Simulation summary

Within r2SCAN+U, triclinic MnCuF6 (P-1) (element: Li) is found to have a mean binding energy of Li in the voids of 4.68 eV per atom, a mean voltage on filling with Li of 4.68 V, a swelling on filling with Li of 11.4 %, a Li atoms taken up per formula unit of 1 and an energy above rivals once filled with Li of 38 meV per atom. Within r2SCAN, alpha-Cu3V2O8 (P-1) (element: Li) is found to have a mean binding energy of Li in the voids of 2.98 eV per atom, a mean voltage on filling with Li of 2.98 V, a swelling on filling with Li of 10.5 %, a Li atoms taken up per formula unit of 2 and an energy above rivals once filled with Li of 17 meV per atom. Within r2SCAN+U, rhombohedral NiAg3Cl8 (R-3) (element: Li) is found to have a mean binding energy of Li in the voids of 3.84 eV per atom, a mean voltage on filling with Li of 3.84 V, a swelling on filling with Li of 6.6 % and a Li atoms taken up per formula unit of 3. Within r2SCAN, CrO2 (C2/m) (element: Li) is found to have a mean binding energy of Li in the voids of 3.53 eV per atom, a mean voltage on filling with Li of 3.53 V, a swelling on filling with Li of 3.1 %, an energy above rivals once filled with Li of 14 meV per atom and a mean voltage of filling it with Li of 3.53 V. Within r2SCAN, tetragonal GaCuF6 (P4_2nm) (element: Li) is found to have a mean binding energy of Li in the voids of 5.58 eV per atom, a mean voltage on filling with Li of 5.58 V, a swelling on filling with Li of 6.0 %, a Li atoms taken up per formula unit of 1 and an energy above rivals once filled with Li of 8 meV per atom. Within r2SCAN+U, monoclinic Cr5MnO16 (P2_1/c) (element: Li) is found to have a mean binding energy of Li in the voids of 4.62 eV per atom, a mean voltage on filling with Li of 4.62 V, a swelling on filling with Li of -6.2 %, a Li atoms taken up per formula unit of 2 and an energy above rivals once filled with Li of 8 meV per atom. Within r2SCAN+U, tetragonal GeVO4 (I4_1md) (element: Li) is found to have a mean binding energy of Li in the voids of 2.27 eV per atom, a mean voltage on filling with Li of 2.27 V, a swelling on filling with Li of 21.9 % and an energy above rivals once filled with Li of 46 meV per atom. monoclinic TcCu2O4Cl3 (P2_1) (element: Li) was studied in r2SCAN, where its mean binding energy of Li in the voids equals 3.51 eV per atom, its mean voltage on filling with Li equals 3.51 V, its swelling on filling with Li equals 15.3 % and its energy above rivals once filled with Li equals 41 meV per atom. Within r2SCAN+U, VO(AsO4) (Cc) (element: Li) is found to have a mean binding energy of Li in the voids of 3.73 eV per atom, a mean voltage on filling with Li of 3.73 V, a swelling on filling with Li of 5.6 %, a Li atoms taken up per formula unit of 1 and an energy above rivals once filled with Li of -9 meV per atom. CuInF6 (R-3) was studied in r2SCAN, where its mean binding energy of Li in the voids equals 4.96 eV per atom, its swelling on filling with Li equals 11.0 %, its mean voltage on filling with Li equals 4.96 V, its Li atoms taken up per formula unit equals 1 and its energy above rivals once filled with Li equals 49 meV per atom. Within r2SCAN+U, triclinic MnNiCaO5 (P-1) (element: Li) is found to have a mean binding energy of Li in the voids of 3.43 eV per atom, a mean voltage on filling with Li of 3.43 V, a swelling on filling with Li of 3.6 %, a Li atoms taken up per formula unit of 0.5 and an energy above rivals once filled with Li of 24 meV per atom. Within r2SCAN, monoclinic CuNiO5P (C2/m) (element: Li) is found to have a mean binding energy of Li in the voids of 3.50 eV per atom, a mean voltage on filling with Li of 3.50 V, a swelling on filling with Li of 2.5 %, a Li atoms taken up per formula unit of 0.5 and an energy above rivals once filled with Li of 65 meV per atom. rhombohedral NiCuF6 (R-3) (element: Li) was studied in r2SCAN+U, where its mean binding energy of Li in the voids equals 6.14 eV per atom, its mean voltage on filling with Li equals 6.14 V, its swelling on filling with Li equals 7.8 %, its Li atoms taken up per formula unit equals 1, its energy above rivals once filled with Li equals 31 meV per atom and its mean voltage of filling it with Li equals 6.14 V. orthorhombic lithium nickel vanadate (Imma) (element: Li) was studied in r2SCAN+U, where its mean binding energy of Li in the voids equals 1.61 eV per atom, its mean voltage on filling with Li equals 1.61 V, its swelling on filling with Li equals -2.4 %, its Li atoms taken up per formula unit equals 1 and its energy above rivals once filled with Li equals 118 meV per atom. Within r2SCAN+U, triclinic CrMn2O6 (P1) (element: Li) is found to have a mean binding energy of Li in the voids of 3.85 eV per atom, a mean voltage on filling with Li of 3.85 V, a swelling on filling with Li of 3.4 %, a Li atoms taken up per formula unit of 0.5 and an energy above rivals once filled with Li of 26 meV per atom. Within PBE+U, triclinic Cr3O8 (P-1) (element: Li) is found to have a mean binding energy of Li in the voids of 4.50 eV per atom, a mean voltage on filling with Li of 4.50 V and a swelling on filling with Li of -15.9 %. Within r2SCAN+U, tetragonal CrO5As (P4/n) (element: Li) is found to have a mean binding energy of Li in the voids of 3.69 eV per atom, a mean voltage on filling with Li of 3.69 V, a swelling on filling with Li of 7.3 %, a Li atoms taken up per formula unit of 2 and an energy above rivals once filled with Li of 116 meV per atom. Within r2SCAN, tetragonal CmVO4 (I4_1/amd) (element: Li) is found to have a mean binding energy of Li in the voids of 1.32 eV per atom, a mean voltage on filling with Li of 1.32 V, a swelling on filling with Li of 4.5 %, a Li atoms taken up per formula unit of 1 and an energy above rivals once filled with Li of 63 meV per atom. orthorhombic MnCoLiO4 (Imma) (element: Li) was studied in r2SCAN+U, where its mean binding energy of Li in the voids equals 2.57 eV per atom, its mean voltage on filling with Li equals 2.57 V, its swelling on filling with Li equals 8.8 %, its Li atoms taken up per formula unit equals 1 and its energy above rivals once filled with Li equals 42 meV per atom. Within r2SCAN+U, triclinic CoGeF8 (P-1) (element: Li) is found to have a mean binding energy of Li in the voids of 6.90 eV per atom, a mean voltage on filling with Li of 6.90 V, a swelling on filling with Li of 8.5 %, a Li atoms taken up per formula unit of 1 and an energy above rivals once filled with Li of 17 meV per atom. rhombohedral ZnPrLi4Sb3 (R3m) (element: Li) was studied in r2SCAN+rVV10 (remark: 4f levels left out), where its mean binding energy of Li in the voids equals 0.32 eV per atom, its mean voltage on filling with Li equals 0.32 V, its swelling on filling with Li equals 0.7 %, its energy above rivals once filled with Li equals 78 meV per atom and its size of the change of volume for each Li atom added equals 1.3 Å³. Within r2SCAN+U, monoclinic VMnO4 (C2/c) (element: Li) is found to have a mean binding energy of Li in the voids of 3.42 eV per atom, a mean voltage on filling with Li of 3.42 V, a swelling on filling with Li of 8.5 %, a Li atoms taken up per formula unit of 1 and a mean voltage of filling it with Li of 3.42 V. Within r2SCAN, monoclinic CuAgO2 (C2/m) (element: Li) is found to have a mean binding energy of Li in the voids of 2.74 eV per atom, a mean voltage on filling with Li of 2.74 V, a swelling on filling with Li of 53.4 %, an energy above rivals once filled with Li of 89 meV per atom and a mean voltage of filling it with Li of 2.74 V. Within r2SCAN, Al3CrV2O12 (C2/m) (element: Li) is found to have a mean binding energy of Li in the voids of 3.13 eV per atom, a mean voltage on filling with Li of 3.13 V, a swelling on filling with Li of 0.6 %, a Li atoms taken up per formula unit of 1 and an energy above rivals once filled with Li of 74 meV per atom.